First-principles data

PBEsol on HSE06 geometries gives the Se$_\text{C}$ defect in 4H-CSi (4H polytype, charge +1, spin 1/2, on the hexagonal site of C, about Cs symmetry, nucleus: C with 4 Si at 1.84 to 1.89 Å, 1.84 Å from the atom with the most spin) a carbon-13 contact hyperfine coupling of 47.6 MHz, a ¹³C anisotropic hyperfine parameter b (A∥ = a + 2b) of 0.77 MHz and a local spin population from Voronoi analysis of 0.027 electrons.